Within transition-state theory with Eckart tunneling on PBE0-D3(BJ)//ωB97X-D3(BJ), the gas-phase protolysis MoHCp2F + HF → MoCp2F2 + H2 (remark: the same calculation in ωB97M-V missed its lab check on rates) is found to have a log10 k at 100 °C (high-pressure limit, k in cm³ molecule⁻¹ s⁻¹) of -38.0, a log10 k at 200 °C (high-pressure limit, k in cm³ molecule⁻¹ s⁻¹) of -32.6, a log10 k at 300 °C (high-pressure limit, k in cm³ molecule⁻¹ s⁻¹) of -29.1 and a log10 k at 400 °C (high-pressure limit, k in cm³ molecule⁻¹ s⁻¹) of -26.5.

Within transition-state theory with Eckart tunneling on PBE0-D3(BJ)//ωB97X-D3(BJ), the gas-phase formation of SiHI2CH3 and GaH(CH3)2 from SiH2I2 and Ga(CH3)3 via ligand exchange (remark: not checked against measurements) is found to have a log10 k at 100 °C (high-pressure limit, k in cm³ molecule⁻¹ s⁻¹) of -25.6, a log10 k at 200 °C (high-pressure limit, k in cm³ molecule⁻¹ s⁻¹) of -23.4, a log10 k at 300 °C (high-pressure limit, k in cm³ molecule⁻¹ s⁻¹) of -22.0 and a log10 k at 400 °C (high-pressure limit, k in cm³ molecule⁻¹ s⁻¹) of -21.0.